Calculated properties

monoclinic ordered GaTe₀.₂₅Se₀.₇₅ (P2/m, no. 10) / r2SCAN+D3(BJ) / shortest distance from Te to its first shell of neighbours 2.616 Å / longest distance from Te to its first shell of neighbours 2.633 Å
monoclinic Ge₂Sb₄SeTe₇ (Cm, no. 8) / r2SCAN+rVV10 / shortest distance from Te to its first shell of neighbours 2.809 Å / longest distance from Te to its first shell of neighbours 3.325 Å